Measurements on Cu2O (Pn-3m) find an electron affinity of 3.1 eV (approximate value). Calculations on the dicopper oxide(111) surface (Pn-3m) (film thickness 7.3 Å) with r2SCAN meta-GGA yield a conduction band minimum below the vacuum level of 4.06 eV.

With rSCAN, we obtain for a neutral N vacancy (site 7 of 8) in SiGe5N8 (Pm) (28-atom cell, from the pure elements) (remark: doubtful: it includes the strain energy of another functional's geometry) a formation energy of 4.81 eV.

Calculations on the (110) surface of HfTiO4 (I41md) (4.7 Å film) with MACE-MPA-0 (machine-learned potential) yield an E_surf of 0.80 J m⁻².

With r2SCAN meta-GGA, we obtain for the (010) facet of zirconium vanadium selenide ZrVSe4 (Pc) (film thickness 19.0 Å) a net magnetization of 0.17 μB per atom.